DFT results

orthorhombic KCNS, (010)-oriented surface, 13.1 Å thick layer by HSE06@PBE => computed energy band gap 5.3 eV
AuCoS2 [P63/mmc] by DFT-HSE06 => computed energy band gap 1.2 eV
LaPdIn4 [Cmcm], (110) surface, 8.8 Å film by DFT-r2SCAN => computed energy band gap 0.0 eV
Zr3ZnIn2 [P4/mmm], (110)-oriented surface, 6.5 Å thick layer by HISS => computed energy band gap 0.0 eV
Cs2BaCd2Te4 [C2/m], (010) surface, 7.1 Å film by PBEsol+D3(BJ) => computed energy band gap 0.6 eV
ScZrRuGa [P4mm] by vdW-DF-cx => computed energy band gap 0.0 eV
BaRhIrSn2 [P4/nmm], (100)-oriented surface, 6.9 Å thick layer by DFT-HSE06 => computed energy band gap 0.0 eV
V2MoMn [F-43m] by DFT-HSE06 => computed energy band gap 0.0 eV